{"compound": "BaTa₂As₂O₁₁", "space_group": "R3̄m", "system": "+1.2% (112̄0) biaxial strain", "method": "DFT (r2SCAN)", "remark": "doubtful: two programs disagree under PBEsol", "shortest bond length from O to its first coordination sphere [angstrom]": 1.652}
{"compound": "WAlO₄", "space_group": "C2/m", "method": "hybrid DFT (HSE06)", "shortest bond length from O to its first coordination sphere [angstrom]": 1.886, "maximum first-shell O–neighbour separation r_max [angstrom]": 2.020}
{"compound": "Sn3O4", "space_group": "P21/c", "method": "r2SCAN+rVV10", "shortest bond length from O to its first coordination sphere [angstrom]": 2.062, "maximum first-shell O–neighbour separation r_max [angstrom]": 2.109}
{"compound": "MgSnO₃", "space_group": "P2₁/m", "method": "r2SCAN+D3(BJ)", "shortest bond length from O to its first coordination sphere [angstrom]": 1.937, "maximum first-shell O–neighbour separation r_max [angstrom]": 2.192}
{"compound": "NaO₃", "space_group": "P2₁", "method": "DFT (r2SCAN)", "shortest bond length from O to its first coordination sphere [angstrom]": 1.340, "maximum first-shell O–neighbour separation r_max [angstrom]": 1.351}
{"compound": "PbBiO₂F", "space_group": "P2₁/m", "method": "DFT (r2SCAN)", "shortest bond length from O to its first coordination sphere [angstrom]": 2.267, "maximum first-shell O–neighbour separation r_max [angstrom]": 2.461}
{"compound": "α-WO₃", "space_group": "P4/ncc", "system": "uniaxial strain ∥ [110]: +3%", "method": "DFT (r2SCAN)", "remark": "doubtful", "shortest bond length from O to its first coordination sphere [angstrom]": 1.744}
{"compound": "In₂Ti₂O₇", "space_group": "C2/m", "method": "hybrid DFT (HSE06)", "shortest bond length from O to its first coordination sphere [angstrom]": 1.790, "maximum first-shell O–neighbour separation r_max [angstrom]": 1.875}
{"compound": "foordite SnNb₂O₆", "method": "DFT (r2SCAN)", "shortest bond length from O to its first coordination sphere [angstrom]": 1.836, "maximum first-shell O–neighbour separation r_max [angstrom]": 2.200}
{"compound": "Ba₂BiTaO₆", "space_group": "C2/m", "method": "DFT (r2SCAN)", "shortest bond length from O to its first coordination sphere [angstrom]": 1.996, "maximum first-shell O–neighbour separation r_max [angstrom]": 1.996}
{"compound": "CuNb₂S₅O", "space_group": "P1", "system": "under uniaxial strain of +4.5% in the [010] direction, other dimensions fixed", "method": "DFT (r2SCAN)", "remark": "doubtful: two programs disagree under PBEsol", "shortest bond length from O to its first coordination sphere [angstrom]": 1.851}
{"compound": "SiO₂", "space_group": "C2", "method": "DFT (r2SCAN)", "shortest bond length from O to its first coordination sphere [angstrom]": 1.602, "maximum first-shell O–neighbour separation r_max [angstrom]": 1.635}